DFT results

- Zr₃CuGa₅ (P-62m): PET-OMat-S (machine-learned potential) formation energy from the elements -0.49 eV per atom
- CsRbPb₂I₆ (Pmn2₁): AM05 (remark: doubtful: it includes the strain energy of another functional's geometry) formation energy from the elements -1.08 eV per atom
- ZrTaAlC (P-6m2): DFT (PBEsol) formation energy from the elements -0.66 eV per atom
- AlBrI₂ (Cm): rSCAN (remark: doubtful: it includes the strain energy of another functional's geometry) formation energy from the elements -1.08 eV per atom